DFT results

Crystal; System; Method; Remark; Lower bound on log10(r_uptake on Cu(111) / r_uptake on Si3N4) at 150 °C; Upper limit of log10 of the uptake rate on Cu(111) over that on Si3N4 at 150 °C
bare Cu(111) against amorphous Si3N4 having 4.3 NH2 and 4.3 NH sites per nm²; "initial uptake of HfCl4 after the inhibitor pivalic acid (100 Pa; a layer with a one-molecule gap in each cell wherever it stays), precursor at 10 Pa"; transition-state theory on r2SCAN+rVV10 (no better than guessing on published processes); "this method missed its lab check on sticking probabilities; first steps on ideal surfaces, not a film's selectivity; one patch of a glass that a learned potential made; the limits are for a further step that takes 1 s or no time; the slab has a lower form; this approach missed its lab check on selectivity; uptake on Cu(111) is rough; uptake on Si3N4 is rough"; 0.0; 11.4